Computed values

Ti2HfBa3N6 (C2/m) was studied in r2SCAN, where its V/N equals 16.6 A^3/atom.

Within r2SCAN, wurtzite gallium(III) arsenide(11-20) (P6_3mc) is found to have a surface energy σ of 0.63 J m-2. Experiment gives GaAs (F-43m) a surface energy of 0.73 J/m² (single crystal, (110) face, indentation bend fracture).